Computed values

TlCrVCl₆ (P-31c) | r²SCAN+U+rVV10 shifted to the HSE06 gap | real part of the refractive index at 589 nm with the electric field perpendicular to c: 2.02 | refractive index n_c at 589 nm: 1.74
SrSn₃I₈ (R-3m) | r²SCAN with spin–orbit coupling | electronic band gap at the r2SCAN+SOC level: 2.18 eV
lutetium oxychloride (R-3m) | r²SCAN+rVV10 | average Bader volume of Lu: 12.2 Å^3 | average Bader volume of O: 13.3 Å^3 | average Bader volume of Cl: 28.8 Å^3
SmPd₂Ge₂ (I4/mmm) | r²SCAN | average QTAIM charge of Sm: 1.65 e | average QTAIM charge of Pd: -0.61 e | average QTAIM charge of Ge: -0.22 e
Sr₅Si₂N₆ (C2/m) | r²SCAN | average Bader volume of Sr: 18.1 Å^3 | average Bader volume of Si: 3.7 Å^3 | average Bader volume of N: 19.5 Å^3
Cu2SnTe3 (Imm2) | r²SCAN+rVV10 | Drude plasma energy ħΩ_p: 0.88 eV | √⟨v_F²⟩: 3.56 ×10⁵ m/s | resistivity–mean free path product (ρλ): 243 ×10⁻¹⁶ Ω m² | min. plasma freq.: 0.72 eV | maximum plasma frequency: 1.07 eV | resistivity–mean free path product along the best axis: 171 ×10⁻¹⁶ Ω m²
La2MnPd3Sn4 (P-4m2) | r²SCAN | elastic tensor component C11: 135 GPa | elastic tensor component C12: 53.3 GPa | elastic tensor component C13: 81.7 GPa | elastic tensor component C33: 120 GPa | elastic tensor component C66: 31.1 GPa
NbW₃ (Immm) | r²SCAN | cell volume per atom: 16.3 Å³ per atom
Ca₂Cu₂US₅ (C2/m) | r²SCAN | electron density-of-states effective mass: 3.1 m_e | N_C (300 K): 1.4e+20 per cm³ | CB1–CB2 separation within the CBM spin channel: 0.03 eV | absolute energy difference between the majority- and minority-spin conduction band edges: 0.38 eV | effective mass of holes: 3.2 m_e | hole density-of-states effective mass: 5.0 m_e
Li2MoBr6 (R-3) | r²SCAN+U+rVV10 | cell volume per atom: 25.5 Å³ per atom
Ba₅AgIn₄ (P4/mmm) | r²SCAN | Ba 5p orbital occupancy per atom: 6.0 | barium 5p band centre (filled states only, Fermi level at zero): -14.12 eV | Ag 4d orbital occupancy per atom: 9.9 | silver 4d band centre (filled states only, Fermi level at zero): -4.70 eV | In 5s orbital occupancy per atom: 1.7 | indium 5s band centre (filled states only, Fermi level at zero): -5.01 eV
Sc₅Sn₃Si (P6₃/mcm), Sn-119 Moessbauer spectrometry | r²SCAN | δ(Sn) relative to CaSnO₃ or SnO₂: 1.84 mm/s | Mössbauer quadrupole splitting of tin: -0.96 mm/s | EFG tensor eigenvalue V_zz for Sn: 10.1 ×10²¹ V/m²